Computed values

| compound | space group | system | functional | remark | Huang–Rhys factor in charge state -2, starting from the geometry of charge state -3 | effective vibrational quantum ħΩ at charge -2 along the generalized coordinate Q between charge states -2 and -3 [meV] | effective vibrational quantum ħΩ at charge -3 along the generalized coordinate Q between charge states -2 and -3 [meV] |
|---|---|---|---|---|---|---|---|
| quartz (silica) | P3_221 | V_Si defect, total spin moment of 0 μB in the -2 charge state and 1 μB in the -3 charge state | HISS | a lower electronic state was found; an unsure charge correction; one vibration describes it poorly; such values missed their lab check | 110 | 39 | 19 |